First-principles data

formula	space group	case	theory	result
U$_{4}$B$_{3}$C$_{5}$	Pmm2	+3.6% uniaxial deformation along [100]	r2SCAN+SOC	electronic DOS in a window of about ±0.4 eV centered on the Fermi energy 1.369 states/eV per atom
LiNbO3-type ZnSnO3	R3c	+3.6% uniaxial strain along [1-100]	PBEsol	effective mass of electrons 0.18 m0
V6AlGa	P-4m2	-1.5% biaxial strain in the (001) plane	PET-OMat-S (machine-learned potential)	mean atomic volume 13.6 A^3/atom
RuIrNi$_{4}$Al$_{2}$C	P4/mmm	uniaxial ε_[110] = +3.6%, ε$_{⊥}$ = 0	PBEsol+DMFT	largest lasting magnetic moment of any d shell in the paramagnetic regime 0.146 μ_B; maximum instantaneous local moment of a d shell 1.499 μ_B; quasiparticle mass renormalization 1.337
NiIr$_{5}$	Cmmm	+1% (001) biaxial strain	r2SCAN	first-shell Ir bond distance (max.) 2.781 Å; relative change in the (001) interplanar spacing -0.976 %
Mg$_{2}$Al$_{2}$Se$_{5}$	P$\bar{3}$m1	at 3 GPa	PBEsol+D3(BJ)	hole eff. mass (directional harmonic avg.) 0.586 m0
HfNb$_{3}$O$_{8}$	R$\bar{3}$m	+2% (0001) biaxial strain, out-of-plane dimension fixed	HSE06	electronic DOS in a window of about ±0.4 eV centered on the Fermi energy 0.496 states/eV per atom
TiVO$_{4}$	C2/m	-	r2SCAN	total magnetic moment per atom 0.17 μB/atom